DFT results

HSE06 gives Mg₇Ta₁₆VO₄₈ (Fmmm, no. 69) a density ρ of 7.85 g/cc and a formation energy ΔE_cp relative to the most competing phases of 2 meV per atom.

When CuInS2 (I-42d) is measured, the band gap is 1.5 eV (tetragonal, direct) and the band gap is 1.5 eV (chalcopyrite, 298 K). HSE06 gives roquesite (CuInS₂) a theoretical smallest valence-to-conduction band separation at the same k-point of 1.20 eV and a theoretical E_gap with SO coupling of 1.18 eV.